We ran transition-state theory on r²SCAN+rVV10 on the reaction SiHCl3(g) → SiHCl2* + Cl* (dissociative adsorption) at two bonded surface atoms (bare Ge and bare Ge) on otherwise H-covered Si(110) (1.25 nm² cell) (remark: this method missed its lab check on barriers) and found that its log10 of the rate constant of crossing the barrier in s⁻¹ (from the adsorbed state, 800 °C) is 9.7 and its log10 of the rate constant of crossing the barrier in s⁻¹ (from the adsorbed state, 1000 °C) is 10.0.

When the reaction H* + H* → H2(g) (recombinative desorption) at two bonded surface atoms (Si-H and C-H) on H-terminated 4H-SiC(11-20) (1.07 nm² supercell) is calculated with transition-state theory on r²SCAN+rVV10 (remark: this method missed its lab check on barriers), the log10 of the rate constant of crossing the barrier in s⁻¹ (1100 °C) is 1.2, the log10 of the rate constant of crossing the barrier in s⁻¹ (1350 °C) is 3.2 and the log10 of the rate constant of crossing the barrier in s⁻¹ (1600 °C) is 4.6.

We ran transition-state theory on rev-vdW-DF2//r²SCAN+rVV10 on the reaction Me* → CH2* + H* (ligand's decomposition on a metal; following CH4 → Me* + H) on pristine Ru(0001) surface (1.01 nm² supercell) and found that its log10 of the rate constant of crossing the barrier in s⁻¹ (100 °C) is 8.5, its log10 of the rate constant of crossing the barrier in s⁻¹ (200 °C) is 9.4, its log10 of the rate constant of crossing the barrier in s⁻¹ (300 °C) is 10.0 and its log10 of the rate constant of crossing the barrier in s⁻¹ (400 °C) is 10.4.

We ran transition-state theory on ωB97M-V//r²SCAN+rVV10 on the reaction In (adatom) + Al (top layer) → In (top layer) + Al (adatom) (an adatom's exchange into the top layer) on unpassivated clean AlN(10-10) surface (1.23 nm² supercell) (remark: not checked against measurements) and found that its log10 of the rate constant of crossing the barrier in s⁻¹ (1100 °C) is 1.6, its log10 of the rate constant of crossing the barrier in s⁻¹ (1350 °C) is 3.3 and its log10 of the rate constant of crossing the barrier in s⁻¹ (1600 °C) is 4.6.